Task: estimate the DFT (r2SCAN) result for Y3Zr(PO4)4 (P1, No. 1) (remark: the magnetic order is undecided).
Answer: maximum magnetic moment on an individual atom 0.47 μ_B, magnetization 0.04 T and energy advantage of parallel spin alignment over the best alternative arrangement -1 meV per magnetic atom

Q: What does r2SCAN+rVV10 give for SnW17Se36 (P-6m2, No. 187) (remark: the magnetic order is undecided)?
A: The maximum magnetic moment on an individual atom is 0.18 μ_B, the magnetization is 0.02 T and the energy advantage of parallel spin alignment over the best alternative arrangement is 0.0 meV per magnetic atom.

Task: estimate the DFT (r2SCAN) result for YFe2Ge2 (I4/mmm, No. 139).
Answer: maximum magnetic moment on an individual atom 2.77 μ_B, magnetization 0.74 T, absolute DOS spin polarization at EF 4 % and energy advantage of parallel spin alignment over the best alternative arrangement 33 meV per magnetic atom

Task: estimate the DFT (r2SCAN) result for MnPd6Bi (P4/mmm) (remark: the magnetic order is undecided).
Answer: maximum magnetic moment on an individual atom 4.25 μ_B, magnetization 0.44 T, absolute DOS spin polarization at EF 19 % and energy advantage of parallel spin alignment over the best alternative arrangement 0.0 meV per magnetic atom

Task: estimate the DFT (r2SCAN) result for Ti4MoCo3 (P4/mmm, No. 123) (remark: the magnetic order is undecided).
Answer: maximum magnetic moment on an individual atom 1.46 μ_B, magnetization 0.22 T, absolute DOS spin polarization at EF 28 % and energy advantage of parallel spin alignment over the best alternative arrangement 3 meV per magnetic atom

Q: What does DFT (r2SCAN) give for Ca3Mo2O7 (Cmc2_1, No. 36)?
A: The maximum magnetic moment on an individual atom is 0.87 μ_B, the magnetization is 0.00 T and the energy advantage of parallel spin alignment over the best alternative arrangement is -117 meV per magnetic atom.

Q: What does DFT (r2SCAN) give for Y11PtF36 (P1)?
A: The maximum magnetic moment on an individual atom is 0.55 μ_B, the magnetization is 0.00 T and the energy advantage of parallel spin alignment over the best alternative arrangement is -1 meV per magnetic atom.

Task: estimate the DFT (r2SCAN) result for HfMnAs (Pnma, No. 62).
Answer: maximum magnetic moment on an individual atom 2.92 μ_B, magnetization 0.00 T, absolute DOS spin polarization at EF 0.00 % and energy advantage of parallel spin alignment over the best alternative arrangement -15 meV per magnetic atom

Q: What does DFT (r2SCAN) give for AgGa24B7N32 (P1, No. 1) (remark: the magnetic order is undecided)?
A: The maximum magnetic moment on an individual atom is 0.35 μ_B, the magnetization is 0.04 T and the energy advantage of parallel spin alignment over the best alternative arrangement is 0.0 meV per magnetic atom.

Q: What does DFT (r2SCAN) give for TiTaNb (Fmm2, No. 42)?
A: The maximum magnetic moment on an individual atom is 0.58 μ_B, the magnetization is 0.00 T, the absolute DOS spin polarization at EF is 0.00 % and the energy advantage of parallel spin alignment over the best alternative arrangement is -6 meV per magnetic atom.

Q: What does DFT (r2SCAN) give for Mn3Pt12In (P4/mmm, No. 123)?
A: The maximum magnetic moment on an individual atom is 4.06 μ_B, the magnetization is 0.66 T, the absolute DOS spin polarization at EF is 20 % and the energy advantage of parallel spin alignment over the best alternative arrangement is 9 meV per magnetic atom.

Q: What does DFT (r2SCAN) give for Mg16MnCo15Ge16 (I-42m) (remark: the magnetic order is undecided)?
A: The maximum magnetic moment on an individual atom is 3.18 μ_B, the magnetization is 0.03 T, the absolute DOS spin polarization at EF is 7 % and the energy advantage of parallel spin alignment over the best alternative arrangement is 4 meV per magnetic atom.

Task: estimate the DFT (r2SCAN) result for La2Ni9Sb (Cmmm, No. 65) (remark: the magnetic order is undecided).
Answer: maximum magnetic moment on an individual atom 0.26 μ_B, magnetization 0.07 T, absolute DOS spin polarization at EF 42 % and energy advantage of parallel spin alignment over the best alternative arrangement 2 meV per magnetic atom

Q: What does DFT (r2SCAN) give for Mn3Ni12As (Im-3m)?
A: The maximum magnetic moment on an individual atom is 3.53 μ_B, the magnetization is 1.17 T, the absolute DOS spin polarization at EF is 16 % and the energy advantage of parallel spin alignment over the best alternative arrangement is 60 meV per magnetic atom.

Q: What does DFT (r2SCAN) give for PbGd2O2 (I4/mmm, No. 139)?
A: The maximum magnetic moment on an individual atom is 6.85 μ_B, the magnetization is 0.00 T, the absolute DOS spin polarization at EF is 0.00 % and the energy advantage of parallel spin alignment over the best alternative arrangement is -9 meV per magnetic atom.

Task: estimate the DFT (r2SCAN) result for U2Pt2Cd (P4/mbm, No. 127).
Answer: maximum magnetic moment on an individual atom 2.24 μ_B, magnetization 0.00 T, absolute DOS spin polarization at EF 0.00 % and energy advantage of parallel spin alignment over the best alternative arrangement -24 meV per magnetic atom

Q: What does DFT (r2SCAN) give for Cd15NiSi16N32 (P1, No. 1) (remark: the magnetic order is undecided)?
A: The maximum magnetic moment on an individual atom is 1.55 μ_B, the magnetization is 0.03 T and the energy advantage of parallel spin alignment over the best alternative arrangement is 0.0 meV per magnetic atom.

Q: What does DFT (r2SCAN) give for Ag7FeCr8Zr8S32 (Fmm2, No. 42) (remark: the magnetic order is undecided)?
A: The maximum magnetic moment on an individual atom is 3.02 μ_B, the magnetization is 0.00 T, the absolute DOS spin polarization at EF is 0.00 % and the energy advantage of parallel spin alignment over the best alternative arrangement is -10 meV per magnetic atom.

Task: estimate the DFT (r2SCAN) result for Zr4NbGa3 (I4/mcm, No. 140) (remark: the magnetic order is undecided).
Answer: maximum magnetic moment on an individual atom 0.33 μ_B, magnetization 0.00 T, absolute DOS spin polarization at EF 0.00 % and energy advantage of parallel spin alignment over the best alternative arrangement -3 meV per magnetic atom

Task: estimate the DFT (r2SCAN) result for Cu2FeGeSe4 (I-42m).
Answer: maximum magnetic moment on an individual atom 3.28 μ_B, magnetization 0.00 T and energy advantage of parallel spin alignment over the best alternative arrangement -19 meV per magnetic atom

Task: estimate the DFT (r2SCAN) result for Sc35NbSb18P18 (P3m1, No. 156).
Answer: maximum magnetic moment on an individual atom 0.48 μ_B, magnetization 0.00 T, absolute DOS spin polarization at EF 0.00 % and energy advantage of parallel spin alignment over the best alternative arrangement -13 meV per magnetic atom

Task: estimate the r2SCAN+U result for La8Cu7CoO24 (Pm-3m).
Answer: maximum magnetic moment on an individual atom 1.38 μ_B, magnetization 0.00 T and absolute DOS spin polarization at EF 66 %

Q: What does DFT (r2SCAN) give for CuNi3O6 (Cmmm, No. 65)?
A: The maximum magnetic moment on an individual atom is 0.67 μ_B, the magnetization is 0.12 T and the absolute DOS spin polarization at EF is 67 %.

Q: What does DFT (r2SCAN) give for Y2MnSbO7 (Imma, No. 74)?
A: The maximum magnetic moment on an individual atom is 3.33 μ_B, the magnetization is 0.00 T and the energy advantage of parallel spin alignment over the best alternative arrangement is -2 meV per magnetic atom.